Within rev-vdW-DF2//r2SCAN+rVV10, hydroxylated wurtzite ZnO(0001), with 5.6 bridging OH per nm², after adsorbing 7.4 HF per nm² (1.08 nm² cell) (remark: a rebuilt layer, which a real surface needn't reach; the polar slab has an unscreened field) is found to have a shift of the vacuum level from the unmodified surface (against the potential deep in the slab) of 1.73 eV.
initially clean InP(110) with 0.7 adsorbed HF molecules per nm² (1.47 nm² cell) was studied in RPBE//r2SCAN+rVV10 (remark: r2SCAN+rVV10 missed its lab check on level shifts), where its shift of the vacuum level from the unmodified surface (against the potential deep in the slab) equals 0.26 eV.
the clean p(2×2)-reconstructed Si(100) surface with asymmetric (buckled) dimers after uptake of 10.2 F atoms/nm² (1.18 nm² cell) was studied in RPBE//r2SCAN+rVV10 (remark: a rebuilt layer, which a real surface needn't reach; r2SCAN+rVV10 missed its lab check on level shifts), where its shift of the vacuum level from the unmodified surface (against the potential deep in the slab) equals 1.23 eV.
an initially bare In2O3(111) slab in the bixbyite structure with 0.6 O/nm² removed and 2 Br added in place of each (1.78 nm² cell) was studied in rev-vdW-DF2//r2SCAN+rVV10, where its shift of the vacuum level from the unmodified surface (against the potential deep in the slab) equals 0.19 eV.
initially clean m-HfO2(001) after O → 2 Br exchange at 2.8 O/nm² (rearranged structure) (1.05 nm² cell) was studied in HSE06//r2SCAN+rVV10 (remark: a rebuilt layer, which a real surface needn't reach), where its shift of the vacuum level from the unmodified surface (against the potential deep in the slab) equals 0.05 eV.
Within RPBE//r2SCAN+rVV10, AlN(10-10), with one NH2 on each top Al and one H on each top N, after replacing 6.5 NH2 per nm² by F (0.93 nm² cell) is found to have a shift of the vacuum level from the unmodified surface (against the potential deep in the slab) of 2.42 eV.
Within RPBE//r2SCAN+rVV10, 4H-SiC(0001), with one H on each top Si atom, after replacing 3.1 H per nm² by F (0.98 nm² cell) (remark: on the hexagonally stacked one of this polytype's two terraces; r2SCAN+rVV10 missed its lab check on level shifts) is found to have a shift of the vacuum level from the unmodified surface (against the potential deep in the slab) of 0.53 eV.
anatase TiO2(101) with 7.8 HF per nm² adsorbed on the clean surface (1.16 nm² cell) was studied in RPBE//r2SCAN+rVV10 (remark: a rebuilt layer, which a real surface needn't reach), where its shift of the vacuum level from the unmodified surface (against the potential deep in the slab) equals 0.37 eV.
Within RPBE//r2SCAN+rVV10, the otherwise clean (10-10) surface of β-Si3N4 at an adsorbed HF coverage of 0.8 nm⁻² (1.32 nm² cell) (remark: a rebuilt layer, which a real surface needn't reach) is found to have a shift of the vacuum level from the unmodified surface (against the potential deep in the slab) of -0.08 eV.
Within RPBE//r2SCAN+rVV10, amorphous SiO2 with F (rearranged, 1.4 O replaced per nm², 2 F added per O removed) (1.45 nm² cell) (remark: one patch of a glass that a learned potential made) is found to have a shift of the vacuum level from the unmodified surface (against the potential deep in the slab) of 0.02 eV.
Within HSE06//r2SCAN+rVV10, hydroxylated monoclinic ZrO2(-111), with 4.5 bridging OH per nm², after replacing 4.5 OH per nm² by F (1.33 nm² cell) is found to have a shift of the vacuum level from the unmodified surface (against the potential deep in the slab) of 0.86 eV.
initially bare amorphous Al2O3, after replacing 7.2 O per nm² by 2 Cl each (1.11 nm² cell) was studied in HSE06//r2SCAN+rVV10 (remark: a rebuilt layer, which a real surface needn't reach; one patch of a glass that a learned potential made), where its shift of the vacuum level from the unmodified surface (against the potential deep in the slab) equals 1.87 eV.
Within HSE06//r2SCAN+rVV10, initially bare Ge(100), with buckled dimers (p(2×2)), after adsorbing 7.8 F per nm² (1.28 nm² cell) (remark: a rebuilt layer, which a real surface needn't reach; r2SCAN+rVV10 missed its lab check on level shifts) is found to have a shift of the vacuum level from the unmodified surface (against the potential deep in the slab) of 2.10 eV.
Within r2SCAN+rVV10, GaN(0001) with a mixed termination of 75% Ga–NH2 and 25% Ga–NH3, after F replaces 8.6 × 10¹⁴ NH2 per cm² (1.05 nm² cell) (remark: the polar slab has an unscreened field) is found to have a shift of the vacuum level from the unmodified surface (against the potential deep in the slab) of 2.01 eV.
Within RPBE//r2SCAN+rVV10, initially bare amorphous InGaZnO4, after adsorbing 7.7 HF per nm² (1.16 nm² cell) (remark: a rebuilt layer, which a real surface needn't reach; one patch of a glass that a learned potential made) is found to have a shift of the vacuum level from the unmodified surface (against the potential deep in the slab) of -0.31 eV.
Si0.5Ge0.5(100)-(2×1), initially with one H on each dimer atom, in which 1.6 H per nm² have been swapped for F (1.23 nm² cell) was studied in rev-vdW-DF2//r2SCAN+rVV10 (remark: one random arrangement of the alloy; r2SCAN+rVV10 missed its lab check on level shifts), where its shift of the vacuum level from the unmodified surface (against the potential deep in the slab) equals 0.33 eV.